First-principles data

Q: What does r²SCAN give for CaPO3F (space group P-3m1, No. 164)?
A: The net magnetization is 0.00 Bohr magnetons per atom.